Computed values

HoOCl (#129) was studied in DFT (r2SCAN), where its single-crystal elastic constant C11 equals 182 GPa, its single-crystal elastic constant C12 equals 58.2 GPa, its single-crystal elastic constant C13 equals 64.1 GPa, its single-crystal elastic constant C33 equals 69.1 GPa, its single-crystal elastic constant C44 equals 33.9 GPa and its single-crystal elastic constant C66 equals 74.1 GPa. ZnAgSb (#39) was studied in DFT (r2SCAN), where its single-crystal elastic constant C44 equals 19.6 GPa, its single-crystal elastic constant C55 equals 4.7 GPa and its single-crystal elastic constant C66 equals 41.5 GPa. Within r2SCAN+rVV10, C₁₂H₇BrN₂O₂S (#2) is found to have a single-crystal elastic constant C45 of 0.3 GPa, a single-crystal elastic constant C46 of 1.5 GPa and a single-crystal elastic constant C56 of -1.0 GPa. metanatrolite (Al₂Na₂Si₃O₁₀) (#5) was studied in DFT (r2SCAN), where its single-crystal elastic constant C44 equals 35.1 GPa, its single-crystal elastic constant C55 equals 41.7 GPa, its single-crystal elastic constant C66 equals 32.6 GPa, its single-crystal elastic constant C15 equals -3.0 GPa, its single-crystal elastic constant C25 equals 2.9 GPa and its single-crystal elastic constant C35 equals 1.6 GPa. Within r2SCAN+rVV10, TiS₃ (#11) is found to have a single-crystal elastic constant C44 of 21.0 GPa, a single-crystal elastic constant C55 of 9.7 GPa, a single-crystal elastic constant C66 of 35.1 GPa, a single-crystal elastic constant C15 of -0.4 GPa, a single-crystal elastic constant C25 of 0.5 GPa and a single-crystal elastic constant C35 of 1.4 GPa. Within DFT (r2SCAN), Fe₆Ge₂Si (#189) is found to have a single-crystal elastic constant C11 of 272 GPa, a single-crystal elastic constant C12 of 150 GPa, a single-crystal elastic constant C13 of 137 GPa, a single-crystal elastic constant C33 of 203 GPa and a single-crystal elastic constant C44 of 91.8 GPa. Within DFT (r2SCAN), K3NaP2O6F2 (P-3m1) is found to have a single-crystal elastic constant C11 of 73.9 GPa, a single-crystal elastic constant C12 of 25.5 GPa, a single-crystal elastic constant C13 of 14.4 GPa, a single-crystal elastic constant C33 of 82.5 GPa, a single-crystal elastic constant C44 of 9.4 GPa and a single-crystal elastic constant C14 of -3.3 GPa. Within DFT (r2SCAN), SnAu₄Ag (#12) is found to have a single-crystal elastic constant C44 of 17.2 GPa, a single-crystal elastic constant C55 of 12.9 GPa, a single-crystal elastic constant C66 of 21.7 GPa, a single-crystal elastic constant C15 of 5.6 GPa, a single-crystal elastic constant C25 of -1.2 GPa and a single-crystal elastic constant C35 of -10.3 GPa. HfZr2Rh (Cmcm) was studied in DFT (r2SCAN), where its single-crystal elastic constant C44 equals 37.0 GPa, its single-crystal elastic constant C55 equals 52.7 GPa and its single-crystal elastic constant C66 equals 44.5 GPa. GaCa₈Ge₂ (#12) was studied in DFT (r2SCAN), where its single-crystal elastic constant C11 equals 35.5 GPa, its single-crystal elastic constant C12 equals 22.0 GPa, its single-crystal elastic constant C13 equals 20.5 GPa, its single-crystal elastic constant C22 equals 60.5 GPa, its single-crystal elastic constant C23 equals 20.0 GPa and its single-crystal elastic constant C33 equals 44.2 GPa. Within DFT (r2SCAN), InAu₄Cu₃ (#139) is found to have a single-crystal elastic constant C11 of 182 GPa, a single-crystal elastic constant C12 of 103 GPa, a single-crystal elastic constant C13 of 138 GPa, a single-crystal elastic constant C33 of 149 GPa, a single-crystal elastic constant C44 of 48.5 GPa and a single-crystal elastic constant C66 of 8.3 GPa. NiBa₂As₂ (#12) was studied in r2SCAN+rVV10, where its single-crystal elastic constant C46 equals 4.3 GPa. FeCoP2 (Pmc21) was studied in DFT (r2SCAN), where its single-crystal elastic constant C44 equals 153 GPa, its single-crystal elastic constant C55 equals 140 GPa and its single-crystal elastic constant C66 equals 151 GPa. Ge3Si13 (P1) was studied in DFT (r2SCAN), where its single-crystal elastic constant C45 equals -8.0 GPa, its single-crystal elastic constant C46 equals 7.1 GPa and its single-crystal elastic constant C56 equals -3.3 GPa. Y3InS6 (Pnnm) was studied in DFT (r2SCAN), where its single-crystal elastic constant C11 equals 125 GPa, its single-crystal elastic constant C12 equals 69.2 GPa, its single-crystal elastic constant C13 equals 48.7 GPa, its single-crystal elastic constant C22 equals 148 GPa, its single-crystal elastic constant C23 equals 51.1 GPa and its single-crystal elastic constant C33 equals 157 GPa. Within DFT (r2SCAN), Al₄Ga (#166) is found to have a single-crystal elastic constant C11 of 125 GPa, a single-crystal elastic constant C12 of 67.4 GPa, a single-crystal elastic constant C13 of 63.6 GPa, a single-crystal elastic constant C33 of 123 GPa, a single-crystal elastic constant C44 of 22.0 GPa and a single-crystal elastic constant C14 of -2.8 GPa. (NH₄)₂SrFe(CN)₆·2H₂O (#15) was studied in r2SCAN+rVV10, where its single-crystal elastic constant C44 equals 20.0 GPa, its single-crystal elastic constant C55 equals 14.6 GPa, its single-crystal elastic constant C66 equals 12.3 GPa, its single-crystal elastic constant C15 equals -3.5 GPa, its single-crystal elastic constant C25 equals 7.0 GPa and its single-crystal elastic constant C35 equals 1.7 GPa. Within r2SCAN+rVV10, BaAs₂F₁₂ (#1) is found to have a single-crystal elastic constant C45 of 2.8 GPa, a single-crystal elastic constant C46 of 1.0 GPa and a single-crystal elastic constant C56 of 0.6 GPa. Within DFT (r2SCAN), Ag₄SrSi₂ (#65) is found to have a single-crystal elastic constant C44 of 51.2 GPa, a single-crystal elastic constant C55 of 27.7 GPa and a single-crystal elastic constant C66 of 45.8 GPa. Within DFT (r2SCAN), Au₉Mg₂ (#12) is found to have a single-crystal elastic constant C46 of 4.4 GPa. Within DFT (r2SCAN), La8CoSn2 (C2/m) is found to have a single-crystal elastic constant C44 of 14.8 GPa, a single-crystal elastic constant C55 of 16.1 GPa, a single-crystal elastic constant C66 of 16.7 GPa, a single-crystal elastic constant C15 of -8.3 GPa, a single-crystal elastic constant C25 of 3.5 GPa and a single-crystal elastic constant C35 of -7.3 GPa. Within DFT (r2SCAN), La2MgAg (P4/mmm) is found to have a single-crystal elastic constant C11 of 64.1 GPa, a single-crystal elastic constant C12 of 38.0 GPa, a single-crystal elastic constant C13 of 33.3 GPa, a single-crystal elastic constant C33 of 53.7 GPa, a single-crystal elastic constant C44 of 25.7 GPa and a single-crystal elastic constant C66 of 34.4 GPa. Within DFT (r2SCAN), thiospinel Zr₂CuS₄ is found to have a single-crystal elastic constant C11 of 136 GPa, a single-crystal elastic constant C12 of 74.0 GPa and a single-crystal elastic constant C44 of 34.7 GPa. NiPt3 (C2/m) was studied in DFT (r2SCAN), where its single-crystal elastic constant C44 equals 85.7 GPa, its single-crystal elastic constant C55 equals 88.3 GPa, its single-crystal elastic constant C66 equals 75.7 GPa, its single-crystal elastic constant C15 equals 15.2 GPa, its single-crystal elastic constant C25 equals 9.4 GPa and its single-crystal elastic constant C35 equals -31.8 GPa. Within DFT (r2SCAN), BaAg2GaSn (Imm2) is found to have a single-crystal elastic constant C44 of 20.7 GPa, a single-crystal elastic constant C55 of 29.2 GPa and a single-crystal elastic constant C66 of 14.1 GPa. CrAgF₄ (#14) was studied in r2SCAN+U, where its single-crystal elastic constant C11 equals 92.5 GPa, its single-crystal elastic constant C12 equals 54.3 GPa, its single-crystal elastic constant C13 equals 43.3 GPa, its single-crystal elastic constant C22 equals 98.8 GPa, its single-crystal elastic constant C23 equals 62.6 GPa and its single-crystal elastic constant C33 equals 110 GPa. Tl2Zn(H2P2O7)2·2H2O (P-1) was studied in DFT (r2SCAN), where its single-crystal elastic constant C45 equals 0.3 GPa, its single-crystal elastic constant C46 equals 0.6 GPa and its single-crystal elastic constant C56 equals 0.5 GPa. SrInP₂O₈ (#12) was studied in DFT (r2SCAN), where its single-crystal elastic constant C46 equals -4.4 GPa. Within r2SCAN+rVV10, C₈H₁₄O₈ (#2) is found to have a single-crystal elastic constant C45 of -0.3 GPa, a single-crystal elastic constant C46 of 2.0 GPa and a single-crystal elastic constant C56 of -1.2 GPa. C2H3CuN4S (P21/c) was studied in r2SCAN+rVV10, where its single-crystal elastic constant C46 equals 6.1 GPa. Within DFT (r2SCAN), YMgAuGa (F-43m) is found to have a single-crystal elastic constant C11 of 104 GPa, a single-crystal elastic constant C12 of 68.2 GPa and a single-crystal elastic constant C44 of 38.7 GPa. Within DFT (r2SCAN), Fe₂Zr₁₃ (#2) is found to have a single-crystal elastic constant C45 of 1.8 GPa, a single-crystal elastic constant C46 of -1.3 GPa and a single-crystal elastic constant C56 of 1.2 GPa.